First-principles data

trigonal Co2Al2Sn (space group P-3m1) by PBEsol+DMFT => largest long-lived d-shell local moment in the paramagnetic state 0.152 μ_B, max. d-shell μ_inst 1.331 μ_B, mass enhancement m*/m 1.341
rhombohedral TaMo2N3 (space group R32) by PBEsol+DMFT => largest long-lived d-shell local moment in the paramagnetic state 0.146 μ_B, max. d-shell μ_inst 1.684 μ_B, mass enhancement m*/m 1.108
V5S4 (space group I4/m) by PBEsol+DMFT => largest long-lived d-shell local moment in the paramagnetic state 0.225 μ_B, max. d-shell μ_inst 1.858 μ_B, mass enhancement m*/m 1.311
hexagonal W2MoSe6 (space group P-6m2) by PBEsol+DMFT => largest long-lived d-shell local moment in the paramagnetic state 0.000 μ_B, max. d-shell μ_inst 1.755 μ_B
tetragonal CrPt4PdP (space group P4/mmm) by PBEsol+DMFT => largest long-lived d-shell local moment in the paramagnetic state 3.882 μ_B, max. d-shell μ_inst 4.049 μ_B
monoclinic MoVS3Se (space group Pm) by PBEsol+DMFT => largest long-lived d-shell local moment in the paramagnetic state 0.265 μ_B, max. d-shell μ_inst 1.787 μ_B, mass enhancement m*/m 1.207
tetragonal HfTiAg (space group P4/mmm) by PBEsol+DMFT => largest long-lived d-shell local moment in the paramagnetic state 0.107 μ_B, max. d-shell μ_inst 1.651 μ_B, mass enhancement m*/m 1.092
orthorhombic Mn4FePt3 (space group Pmmm) by PBEsol+DMFT => largest long-lived d-shell local moment in the paramagnetic state 3.787 μ_B, max. d-shell μ_inst 3.910 μ_B
tetragonal ZrCo2Al (space group P4/mmm), ordered, space group P4/mmm, 67% unlike pairs by PBEsol+DMFT => largest long-lived d-shell local moment in the paramagnetic state 0.286 μ_B, max. d-shell μ_inst 1.414 μ_B, mass enhancement m*/m 1.536
tetragonal Co3Pt5 (space group P4/mmm) by PBEsol+DMFT => largest long-lived d-shell local moment in the paramagnetic state 1.317 μ_B, max. d-shell μ_inst 1.809 μ_B, mass enhancement m*/m 2.554
orthorhombic FePtPd3Ir3 (space group Pmm2), lattice fixed to that of FePtPd3Ni3 by PBEsol+DMFT => largest long-lived d-shell local moment in the paramagnetic state 2.155 μ_B, max. d-shell μ_inst 2.551 μ_B
orthorhombic WCoPt6 (space group Fmmm) by PBEsol+DMFT => largest long-lived d-shell local moment in the paramagnetic state 1.193 μ_B, max. d-shell μ_inst 1.744 μ_B, mass enhancement m*/m 1.884
Pt2VTeSe5 (space group Cm) by PBEsol+DMFT => largest long-lived d-shell local moment in the paramagnetic state 1.044 μ_B, max. d-shell μ_inst 1.999 μ_B
Sc3Ni2Al (space group P4/mmm) by PBEsol+DMFT => largest long-lived d-shell local moment in the paramagnetic state 0.077 μ_B, max. d-shell μ_inst 1.020 μ_B, mass enhancement m*/m 1.143
MnPt2PdCo2 (space group P4mm) by PBEsol+DMFT => largest long-lived d-shell local moment in the paramagnetic state 3.397 μ_B, max. d-shell μ_inst 3.595 μ_B
cubic TiNi4Au (space group F-43m), P = 10 GPa by PBEsol+DMFT => largest long-lived d-shell local moment in the paramagnetic state 0.102 μ_B, max. d-shell μ_inst 1.622 μ_B, mass enhancement m*/m 1.534
trigonal Sc3VC2P2 (space group P-3m1) by PBEsol+DMFT => largest long-lived d-shell local moment in the paramagnetic state 0.228 μ_B, max. d-shell μ_inst 1.774 μ_B, mass enhancement m*/m 1.116
trigonal RbMnBiCl6 (space group P312), lattice fixed to that of CsMnBiCl6 by PBEsol+DMFT => largest long-lived d-shell local moment in the paramagnetic state 4.863 μ_B, max. d-shell μ_inst 4.876 μ_B
orthorhombic MoAl (space group Pmma) by PBEsol+DMFT => largest long-lived d-shell local moment in the paramagnetic state 0.106 μ_B, max. d-shell μ_inst 1.745 μ_B, mass enhancement m*/m 1.107
BaSrMnZn2As2O2 (space group I4mm) by PBEsol+DMFT => largest long-lived d-shell local moment in the paramagnetic state 4.666 μ_B, max. d-shell μ_inst 4.698 μ_B
monoclinic Ni3Sb4 (space group C2/m), P = 2.5 GPa by PBEsol+DMFT => largest long-lived d-shell local moment in the paramagnetic state 0.051 μ_B, max. d-shell μ_inst 0.960 μ_B, mass enhancement m*/m 1.172
tetragonal K2CdTiO4 (space group I-4) by PBEsol+DMFT => largest long-lived d-shell local moment in the paramagnetic state 0.038 μ_B, max. d-shell μ_inst 1.222 μ_B
tetragonal Fe2Ru9Ag (space group P4/mmm) by PBEsol+DMFT => largest long-lived d-shell local moment in the paramagnetic state 0.857 μ_B, max. d-shell μ_inst 2.091 μ_B, mass enhancement m*/m 1.518
Sc2Mn4SiGeC2 (space group Amm2), +6.75% shear strain between [100] and [001] by PBEsol+DMFT => largest long-lived d-shell local moment in the paramagnetic state 1.173 μ_B, max. d-shell μ_inst 2.230 μ_B, mass enhancement m*/m 2.346
trigonal HfZrMoS6 (space group P-31m) by PBEsol+DMFT => largest long-lived d-shell local moment in the paramagnetic state 0.707 μ_B, max. d-shell μ_inst 1.949 μ_B, mass enhancement m*/m 1.489
ScCu3O6 (space group Cmmm), -1.5% uniaxial strain along [010] by PBEsol+DMFT => largest long-lived d-shell local moment in the paramagnetic state 0.395 μ_B, max. d-shell μ_inst 1.010 μ_B, mass enhancement m*/m 1.617
monoclinic Mn2Au4Zn3 (space group C2/m) by PBEsol+DMFT => largest long-lived d-shell local moment in the paramagnetic state 3.678 μ_B, max. d-shell μ_inst 3.772 μ_B
hexagonal CaPdP (space group P6_3/mmc), -2% biaxial strain parallel to (10-10) by PBEsol+DMFT => largest long-lived d-shell local moment in the paramagnetic state 0.022 μ_B, max. d-shell μ_inst 0.682 μ_B, mass enhancement m*/m 1.018
1T-titanium ditelluride (space group P-3m1), uniaxial strain ε = +1% along [11-20] by PBEsol+DMFT => largest long-lived d-shell local moment in the paramagnetic state 0.120 μ_B, max. d-shell μ_inst 1.544 μ_B, mass enhancement m*/m 1.152
MnFe2In3 (space group P4/mmm) by PBEsol+DMFT (remark: not the ground state) => largest long-lived d-shell local moment in the paramagnetic state 3.184 μ_B, max. d-shell μ_inst 3.401 μ_B
tetragonal MgRhCo2C (space group P4/mmm) by PBEsol+DMFT => largest long-lived d-shell local moment in the paramagnetic state 0.479 μ_B, max. d-shell μ_inst 1.461 μ_B, mass enhancement m*/m 2.105
Co4N (space group Pm-3m), +2.25% biaxial strain in the (001) plane, other dimensions held by PBEsol+DMFT => largest long-lived d-shell local moment in the paramagnetic state 1.779 μ_B, max. d-shell μ_inst 1.939 μ_B